Within r2SCAN+rVV10, one W atom on a free-standing octahedral (1T) TiS2 monolayer missing one S atom from the upper face and a nearest S atom from the lower face (at the transition state for crossing the sheet) is found to have a distance from the sheet's mid-plane of 0.45 Å, a Bader effective charge of W, positive for electron loss of 0.51 e, a r_min(W–S) of 2.27 Å, a r_min(W–Ti) of 2.52 Å and an energy cost of deforming the sheet of 1.96 eV.

Within ωB97M-V/SMD//B3LYP-D4, Si–C bond cleavage in the SiC or SiCO cluster model Si(OH)3-CH2SiH3 by NH2O⁻ in aqueous solution (3 additional explicit H₂O, etchant at 1 mol L⁻¹, associative reaction path) (remark: this method missed its lab check; B3LYP-D4 and ωB97M-V disagree, so the saddle may be misplaced) is found to have a Δ‡G at 25 °C (greatest increase from the reactants or any preceding local minimum) of 124.8 kJ mol⁻¹, a decadic logarithm of the Eyring–Polanyi rate per bond in s⁻¹ at 25 °C with etchant at 1 mol dm⁻³ of -9.1 and a log_10 of the per-bond second-order Eyring rate constant (M⁻¹ s⁻¹) at 25 °C in the dilute limit of -4.8.